Crystal  Symmetry  Case  Method  Electron affinity [eV]  measured
wurtzite AlAs  P6$_3$mc  (11$\bar{2}$0) slab, thickness t = 16.2 Å  DFT-PBEsol  3.89  AlAs (F-43m): electron affinity = 3.5 eV (approximate value)